Sr3Ni2Cu2Sb4 (space group P-3m1), 121Sb Mössbauer spectrum by r²SCAN+rVV10 → mean isomer shift against InSb 1.57 mm/s
Ca10Sb4O3 (space group I4/mmm), 121Sb Mössbauer spectrum by r2SCAN meta-GGA → mean isomer shift against InSb 1.91 mm/s
YRh6Sb4 (space group No. 187), 121Sb Mössbauer resonance by r2SCAN meta-GGA → mean isomer shift against InSb 2.31 mm/s
Ba2Sb2O5 (space group No. 62), 121Sb Mössbauer resonance by r2SCAN meta-GGA → mean isomer shift against InSb -0.77 mm/s
FrSb2 (space group No. 12), 121Sb Mössbauer resonance by r²SCAN+rVV10 → mean isomer shift against InSb -1.16 mm/s
BaSb2Se4 (space group Cc), 121Sb Mössbauer spectrum by r²SCAN+rVV10 → mean isomer shift against InSb -5.81 mm/s
SrRuSb2 (space group No. 129), 121Sb Mössbauer resonance by r²SCAN+rVV10 → mean isomer shift against InSb 0.04 mm/s
La2Rh4AgSb3 (space group No. 115), 121Sb Mössbauer resonance by r2SCAN meta-GGA → mean isomer shift against InSb 1.99 mm/s
Ca2Rh4ZnSb3 (space group No. 115), 121Sb Mössbauer resonance by r2SCAN meta-GGA → mean isomer shift against InSb 2.02 mm/s
La2ScSb3 (space group No. 12), 121Sb Mössbauer resonance by r²SCAN+rVV10 → mean isomer shift against InSb 1.05 mm/s
La4Cu3Sb8 (space group I-42m), 121Sb Mössbauer spectrum by r²SCAN+rVV10 → mean isomer shift against InSb -0.07 mm/s
Ba2Pd4BiSb3 (space group No. 115), 121Sb Mössbauer resonance by r²SCAN+rVV10 → mean isomer shift against InSb 0.62 mm/s
Sb2AsSe2 (space group No. 12), 121Sb Mössbauer resonance by r²SCAN+rVV10 → mean isomer shift against InSb -4.89 mm/s
SbSeS5 (space group No. 1), 121Sb Mössbauer resonance by r²SCAN+rVV10 → mean isomer shift against InSb -4.19 mm/s
PdPt4Sb2 (space group No. 123), 121Sb Mössbauer resonance by r2SCAN meta-GGA → mean isomer shift against InSb 1.38 mm/s
Ca2Pd4Sb3As (space group P-4m2), 121Sb Mössbauer spectrum by r2SCAN meta-GGA → mean isomer shift against InSb 0.94 mm/s
SnSbAs (space group No. 44), 121Sb Mössbauer resonance by r²SCAN+rVV10 → mean isomer shift against InSb -2.44 mm/s
La8Sn3Sb3 (space group No. 5), 121Sb Mössbauer resonance by r²SCAN+rVV10 → mean isomer shift against InSb 1.20 mm/s
AcSb5O12 (space group No. 166), 121Sb Mössbauer resonance by r2SCAN meta-GGA → mean isomer shift against InSb 3.49 mm/s
InSb2Se (space group No. 8), 121Sb Mössbauer resonance by r²SCAN+rVV10 → mean isomer shift against InSb -2.52 mm/s
La6GeSb5 (space group No. 12), 121Sb Mössbauer resonance by r²SCAN+rVV10 → mean isomer shift against InSb 0.89 mm/s
Ca5Al2Sb6 (space group No. 55), 121Sb Mössbauer resonance by r²SCAN+rVV10 → mean isomer shift against InSb 0.93 mm/s
SrSb2S4 (space group No. 9), 121Sb Mössbauer resonance by r²SCAN+rVV10 → mean isomer shift against InSb -6.35 mm/s
Sr2Ni3AgSb4 (space group No. 115), 121Sb Mössbauer resonance by r2SCAN meta-GGA → mean isomer shift against InSb 0.69 mm/s